DFT results

* Pt(111) (clean surface), surface Pt atom (bonded to 9 Pt, and to Al of the adsorbate; level with the adsorbate-free surface's top heavy atom; one of 3 alike) beside reacted AlEt3 (split into C2H5Al (on Pt) and 2 × C2H5 (on Pt)), adsorbate coverage of 0.94 per nm²: r²SCAN ΔSCF on r²SCAN+rVV10 geometries (remark: its lab check passed, but had no case like this; other products may be lower) core-level Pt 4f7/2 binding energy (from the Fermi level, calibrated to one measured line) 71.12 eV, core-level Pt 4f7/2 binding-energy shift (relative to the substrate's own line) 0.06 eV, initial-state part of the Pt 4f7/2 shift (relative to the substrate's own line) -0.28 eV, final-state (screening) part of the Pt 4f7/2 shift (relative to the substrate's own line) 0.34 eV